Computed values

Task: estimate the DFT (r2SCAN) result for Nb2Ta8Zr in C2/m.
Answer: elastic stiffness C44 50.2 GPa, elastic stiffness C55 50.8 GPa, elastic stiffness C66 49.4 GPa, elastic stiffness C15 3.1 GPa, elastic stiffness C25 -0.5 GPa and elastic stiffness C35 0.4 GPa